Calculated properties

| Crystal | Case | Theory | Result |
|---|---|---|---|
| polar orthorhombic Hf0.5Zr0.5O2 (space group Pca2_1) with 3.12% of the cations replaced by Ga and 1.56% of the anions replaced by F | zero stress, one Zr16Hf15GaO63F special quasirandom structure (SQS) | r2SCAN+rVV10 | average Born effective charge of Ga 3.57 e; average Born effective charge of Hf 5.23 e; average Born effective charge of Zr 5.32 e; average Born effective charge of O -2.63 e; average Born effective charge of F -1.57 e |
| wurtzite GaN co-doped with Mg (16.7% of cation sites) and Hf (16.7% of cation sites) | (0001) layer biaxially strained by 0%, one Ga32Mg8Hf8N48 quasirandom cell, no configurational averaging | r2SCAN+rVV10 | mean Born effective charge of Ga, ⊥ c 2.69 e; average Born effective charge of Ga, ∥ c 2.80 e; mean Born effective charge of Mg, ⊥ c 1.88 e; average Born effective charge of Mg, ∥ c 2.04 e; mean Born effective charge of Hf, ⊥ c 3.51 e; average Born effective charge of Hf, ∥ c 3.97 e |